DFT results

When a surface Hf atom (bonded to 6 O, and to Cl of the adsorbate; 3.9 Å below the adsorbate-free surface's top heavy atom) beside intact adsorbed ZrCl4 on amorphous HfO2 surface with F at an areal density of 6.7 atoms/nm² (0.84 nm⁻² coverage) is calculated with HSE06 ΔSCF on r2SCAN+rVV10 geometries (remark: its lab check passed, but had no case like this; one small patch, and a learned potential made the glass; the surface is metastable, as it has a lower form; its calibration, in a metal, may not carry over; a bond of the surface opens; less sure for a transition metal in a compound), the core-level Hf 4f7/2 binding energy (from the vacuum level of the adsorbate-free surface, calibrated to one measured line) is 22.47 eV.